Simulation summary

- monoclinic La2Y2MnFe3O12 (P21/c): DFT (r2SCAN) mass per unit volume 6.16 g cm⁻³, ΔE vs. competing phases 26 meV/atom, cohesive energy Ec 6.20 eV/atom